Simulation summary

Formula, Space group, Case, Theory, Remark, Surface energy [J/m2]
trigonal Nb3VN4 (niobium vanadium nitride), P3m1, "(11-20) surface plane, 7.8 Å film", DFT-PBEsol, -, 1.6
(100)-oriented monoclinic intermetallic Nb4Au surface, C2/m, 13.4 Å film, DFT (LDA), doubtful: it includes the strain energy of another functional's geometry, 3.5
beta-RbCrCl3, C2/m, "(100) surface, 6.0 Å film", hybrid DFT (HSE06), not the ground state, 0.1
(100)-oriented monoclinic intermetallic Nb2WMo6 surface, C2/m, 12.1 Å film, DFT (r2SCAN), -, 3.2
MgGa2, I4/mmm, "(110) surface, 4.3 Å film", GAM, -, 0.8
La6GaSn2, P-62m, "(10-10) surface, 14.1 Å film", AM05, doubtful: it includes the strain energy of another functional's geometry, 1.0
Tl2HgBr4, C2/m, "(001) surface, 7.7 Å film", AM05, -, 0.1
hexagonal Zr6ZnSb2 (zirconium zinc antimonide), P-62m, "(10-10) surface plane, 19.8 Å film", DFT (LDA), doubtful: it includes the strain energy of another functional's geometry, 1.8
tetragonal SrIr2SnSb (strontium iridium tin antimonide), P4/nmm, "(100) surface plane, 6.6 Å film", MACE-MPA-0 (machine-learned potential), -, 0.9
orthorhombic Sc3As2 (scandium arsenide), Pnma, "(010) surface plane, 3.9 Å film", hybrid DFT (HSE06), doubtful: it includes the strain energy of another functional's geometry, 1.5
(11-20)-oriented hexagonal intermetallic MoRu2Co surface, P-6m2, 5.4 Å film, PET-OMat-S (machine-learned potential), -, 2.6
(110)-oriented tetragonal intermetallic Ta8Sn surface, I4/mmm, 13.9 Å film, DFT (LDA), doubtful: it includes the strain energy of another functional's geometry, 3.3
(100)-oriented tetragonal intermetallic FeCuAl surface, P4/nmm, 4.4 Å film, DFT-PBEsol, -, 2.3
Ag4Al3, I4/mmm, "(101) surface, 8.5 Å film", EAM (force field), -, 1.1
(110)-oriented cubic intermetallic NbMo3 surface, Fm-3m, 4.5 Å film, HSE12s, doubtful: it includes the strain energy of another functional's geometry, 3.1
(100)-oriented tetragonal Cs2OsO2Cl4 surface, I4/mmm, 14.4 Å film, SG4, doubtful: it includes the strain energy of another functional's geometry, 0.1